Computed values

compound & case & method & remark & result \\
\hline
an O vacancy with added N near the interface of amorphous Al2O3 on amorphous InGaZnO4 & 2.0 Å into the amorphous Al2O3 from interface 2 & DFT-HSE06 & one site in one model; the glass itself may hold the carrier; its depth differs with its charge; this method missed its lab check & defect level (+3/+2) above E_V of a-InGaZnO4 0.52 eV; defect level (+1/0) above E_V of a-InGaZnO4 1.95 eV \\
an O vacancy near the interface of amorphous SiO2 on amorphous InGaZnO4 & 1.2 Å into the amorphous InGaZnO4 from interface 2, at a site bonded to 3 In & HISS & one site in one model; a metastable level in HSE06; the glass itself may hold the carrier; includes a wider rearrangement of the stack; not converged with the cell's size; a lower structure may be missing; the same calculation in HSE06 missed its lab check & defect level (+2/+1) above E_V of a-InGaZnO4 3.08 eV \\